First-principles data

We ran DFT-r2SCAN on tetragonal PtTa₇ (I4/mmm) (-0.5% uniaxial deformation along [100]) and found that its lowest zone-center optical phonon frequency (negative if imaginary) is 101.1 cm⁻¹.

We ran DFT-PBEsol on tetragonal HgNaSbSe₄ (I4̄) (at the lattice parameters of NaHgSbS₄) and found that its computed lowest direct band-gap energy E_dir is 0.819 eV.